compound & symmetry & method & result \\
\hline
Br$_{6}$CsHgU & P-31c & r2SCAN+U & Hg quadrupolar coupling constant C$_Q$ (absolute value) 20.4 MHz; Hg NQR frequency ν$_{NQR}$ (highest line) 10.2 MHz \\
Hg3MnO2F6 & P-3m1 & r2SCAN+U+rVV10 & Mn quadrupolar coupling constant C$_Q$ (absolute value) 2.82 MHz; Mn NQR frequency ν$_{NQR}$ (highest line) 0.845 MHz \\
Ba6IrPt2Au & R3 & DFT-r2SCAN & Au quadrupolar coupling constant C$_Q$ (absolute value) 106 MHz; Au NQR frequency ν$_{NQR}$ (highest line) 53.2 MHz \\
CaIrAl2 & Pnma & DFT-r2SCAN & Ir quadrupolar coupling constant C$_Q$ (absolute value) 330 MHz; Ir NQR frequency ν$_{NQR}$ (highest line) 170 MHz \\
Ca$_2$Au$_2$Ga & Immm & DFT-r2SCAN & Au quadrupolar coupling constant C$_Q$ (absolute value) 349 MHz; Au NQR frequency ν$_{NQR}$ (highest line) 177 MHz \\
Sc$_3$IrGa$_3$Ge$_2$ & P-62m & DFT-r2SCAN & Ir quadrupolar coupling constant C$_Q$ (absolute value) 81.4 MHz; Ir NQR frequency ν$_{NQR}$ (highest line) 40.7 MHz \\
Cu$_2$HgSnSe$_3$S & Cm & DFT-r2SCAN & Hg quadrupolar coupling constant C$_Q$ (absolute value) 17.5 MHz; Hg NQR frequency ν$_{NQR}$ (highest line) 8.78 MHz \\
Sr$_2$IrInN & P4/mmm & DFT-r2SCAN & Ir quadrupolar coupling constant C$_Q$ (absolute value) 955 MHz; Ir NQR frequency ν$_{NQR}$ (highest line) 478 MHz \\
Ba$_8$IrAu$_2$Zn & P2/m & DFT-r2SCAN & Au quadrupolar coupling constant C$_Q$ (absolute value) 50.6 MHz; Au NQR frequency ν$_{NQR}$ (highest line) 25.5 MHz; EFG asymmetry parameter η at the Zn site 0.81 \\
SrCa$_3$IrO$_6$ & C2 & DFT-r2SCAN & Ir quadrupolar coupling constant C$_Q$ (absolute value) 588 MHz; Ir NQR frequency ν$_{NQR}$ (highest line) 324 MHz \\
HfAuIn & I4/mmm & DFT-r2SCAN & Au quadrupolar coupling constant C$_Q$ (absolute value) 204 MHz; Au NQR frequency ν$_{NQR}$ (highest line) 102 MHz \\
Ca$_2$HfPt$_4$Ga$_3$ & P-4m2 & DFT-r2SCAN & Hf quadrupolar coupling constant C$_Q$ (absolute value) 543 MHz; Hf NQR frequency ν$_{NQR}$ (highest line) 116 MHz \\
Mg$_3$Au$_3$Al$_2$ & P6$_3$/mcm & DFT-r2SCAN & Au quadrupolar coupling constant C$_Q$ (absolute value) 34.9 MHz; Au NQR frequency ν$_{NQR}$ (highest line) 18.3 MHz \\
NaHgInCl$_6$ & P-31c & r2SCAN+rVV10 & Hg quadrupolar coupling constant C$_Q$ (absolute value) 32.1 MHz; Hg NQR frequency ν$_{NQR}$ (highest line) 16.0 MHz \\
La$_2$AuAl & P4/mmm & DFT-r2SCAN & Au quadrupolar coupling constant C$_Q$ (absolute value) 9.34 MHz; Au NQR frequency ν$_{NQR}$ (highest line) 4.67 MHz \\
Sc$_4$IrAu$_2$Zn & R-3m & DFT-r2SCAN & Au quadrupolar coupling constant C$_Q$ (absolute value) 23.5 MHz; Au NQR frequency ν$_{NQR}$ (highest line) 11.8 MHz \\
Mn3IrSi & P213 & DFT-r2SCAN & Ir quadrupolar coupling constant C$_Q$ (absolute value) 148 MHz; Ir NQR frequency ν$_{NQR}$ (highest line) 77.1 MHz \\
La$_2$AuZn$_4$Si$_3$ & P-4m2 & DFT-r2SCAN & Au quadrupolar coupling constant C$_Q$ (absolute value) 303 MHz; Au NQR frequency ν$_{NQR}$ (highest line) 152 MHz \\
Mg2IrGa6 & P-3m1 & DFT-r2SCAN & Ir quadrupolar coupling constant C$_Q$ (absolute value) 248 MHz; Ir NQR frequency ν$_{NQR}$ (highest line) 124 MHz \\
La$_2$Ir$_2$Sn & C2/c & DFT-r2SCAN & Ir quadrupolar coupling constant C$_Q$ (absolute value) 576 MHz; Ir NQR frequency ν$_{NQR}$ (highest line) 311 MHz \\
Cu$_2$AuIn & Pmmn & DFT-r2SCAN & Au quadrupolar coupling constant C$_Q$ (absolute value) 24.9 MHz; Au NQR frequency ν$_{NQR}$ (highest line) 13.0 MHz \\
CaPbHgO$_4$ & P2/m & DFT-r2SCAN & Hg quadrupolar coupling constant C$_Q$ (absolute value) 114 MHz; Hg NQR frequency ν$_{NQR}$ (highest line) 65.1 MHz \\
Ba3NiRuIrO9 & P-3m1 & r2SCAN+U & Ir quadrupolar coupling constant C$_Q$ (absolute value) 173 MHz; Ir NQR frequency ν$_{NQR}$ (highest line) 86.6 MHz \\
CaIrInSn & C2/m & DFT-r2SCAN & Ir quadrupolar coupling constant C$_Q$ (absolute value) 133 MHz; Ir NQR frequency ν$_{NQR}$ (highest line) 73.0 MHz \\